First-principles data

DFT (r2SCAN) gives Y<sub>2</sub>Ir<sub>3</sub>PdGe<sub>4</sub> (space group P-4m2, #115) a plasma frequency of 3.95 eV, a rms Fermi velocity of 4.96 ×10⁵ m/s, a resistivity times mean free path of 16.3 ×10⁻¹⁶ Ω m², a lowest plasma frequency of 2.08 eV, a highest plasma frequency of 4.61 eV and a resistivity times mean free path along best axis of 12.0 ×10⁻¹⁶ Ω m².